Calculated properties

When MnCo$_{4}$Tl$_{2}$In (Pmmm, orthorhombic) is calculated with SevenNet-l3i5 (machine-learned potential) (remark: doubtful: it relaxed to a cell whose proportions differ from the given one's by over 8%), the shear modulus (Hill average) is 17.55 GPa, the Young's modulus (Hill average) is 49.66 GPa, the Poisson's ratio (Hill average) is 0.414, the longitudinal speed of sound in a polycrystal is 3.344 km/s, the transverse speed of sound in a polycrystal is 1.278 km/s and the elastic Debye temperature is 172.3 K.
We ran SCAN+rVV10 on GaAl$_{3}$Sb$_{4}$ (R3m, rhombohedral) and found that its volume is 29.1 Å³/atom.
We ran HSE06 on LiScPb2O6 (R3) and found that its calculated band gap is 2.27 eV.
When K$_{2}$Li$_{4}$BiAs (Pmm2, orthorhombic) is calculated with HSE06, the energy of formation is -0.61 eV/atom.
When Ga$_{3}$Sb$_{3}$Te$_{4}$Se$_{2}$ (P$\bar{1}$, triclinic) is calculated with PBEsol (remark: without LO-TO splitting), the top optical phonon is 143 cm-1.
We ran r2SCAN on In$_{3}$NbTe$_{2}$ (I4/mmm, tetragonal) (constrained to the In$_{3}$SbTe$_{2}$ lattice) (remark: without LO-TO splitting) and found that its top optical phonon is 168 cm-1.
We ran r2SCAN on Nb5Hf (C2/m) (-1.5% uniaxial strain along [100]) and found that its lattice constant a is 10.23 Å, its lattice constant b is 3.365 Å, its lattice constant c is 6.742 Å, its density is 9.559 g/cm³, its mean distance to the nearest neighbour is 2.798 Å and its shortest distance from Hf to its first shell of neighbours is 2.938 Å.
When GeNb$_{2}$SiSb$_{2}$ (P$\bar{4}$m2, tetragonal) is calculated with WC, the volume is 18.7 Å³/atom.
We ran LDA on HfZrB$_{4}$ (P6/mmm, hexagonal) and found that its density of states within about 0.2 eV of the Fermi level is 0.094 states/eV per atom.
When ZnCdHg$_{2}$SeTe$_{3}$ (Pmm2, orthorhombic) is calculated with Stillinger-Weber (force field), the bulk modulus is 49 GPa.
We ran rev-vdW-DF2 on CdSn$_{2}$Se$_{2}$Te (P3m1, trigonal) (ε$_{biax}$ = -3% in the (0001) plane) and found that its calculated band gap is 0.00 eV.
When A15 Ti$_{3}$Ir ((001)-plane biaxial strain: +3.6%, cell clamped out of plane) is calculated with PBEsol (remark: without LO-TO splitting), the top optical phonon is 304 cm-1.
We ran r2SCAN on Ba2LaTaS6 (R-3) and found that its mean electron mass is 0.48 m_e.
When MnPt2Ga (P4/mmm) is calculated with PBEsol (remark: not the ground state; without LO-TO splitting), the top optical phonon is 225 cm-1.
We ran LDA on GaNH$_{2}$ (P3m1, trigonal) and found that its volume is 10.0 Å³/atom.
When Ga$_{2}$Al$_{2}$As$_{3}$Sb (C2, monoclinic) (ε$_{biax}$ = -3% in the (001) plane) is calculated with r2SCAN, the lowest optical phonon at the zone centre (negative if imaginary) is 77.07 cm⁻¹.